{"compound": "N on O's site with added H near the interface of amorphous SiO2 on amorphous InGaZnO4 (model 2)", "system": "6.4 Å into the amorphous InGaZnO4 from interface 1", "method": "HSE", "remark": "one site in one model; includes a wider rearrangement of the stack; an unsure charge correction; its depth differs with its charge; this method missed its lab check", "(+5/0) charge transition level above the a-InGaZnO4 VBM [eV]": 1.61}